| Crystal | Case | Theory | Remark | Shift of the vacuum level from the unmodified surface (against the potential deep in the slab) [eV] |
|---|---|---|---|---|
| GaN(0001), with OH on three in four of the top Ga atoms and H2O on the rest, after replacing 2.9 OH per nm² by Br | 1.05 nm² cell | rev-vdW-DF2//r²SCAN+rVV10 | a rebuilt layer, which a real surface needn't reach; the polar slab has an unscreened field; the starting surface has a lower form | 0.43 |